Calculated properties

DD-r2SCANH gives substitutional I on the Cl site (I(Cl)) in monoclinic TlHClBr [Cm, #8] (1/8 substitution) a theoretical largest Eg near the Fermi energy of 5.732 eV and a theoretical gap between the highest occupied and lowest unoccupied levels of 5.732 eV.

N12 predicts that the (100) surface of BaSr2Zn4 [Immm] (11.0 Å film) has a workfunction of 2.67 eV.

HSE06 hybrid DFT predicts that the (11-20) face of hexagonal ZnBaSi [P6_3/mmc, #194] (8.6 Å thick) has an electron affinity (EA) of 2.74 eV.

mTASK gives a sheet of SiP [R-3m] (1 layer) an ionisation energy of 6.17 eV.